Calculated properties

[DFT-HSE06] Be3Cd5S7Te [Cm, monoclinic]: shortest Be–X distance (X in the first shell) = 2.060 angstrom, largest Be–ligand distance in the first coordination shell = 2.393 angstrom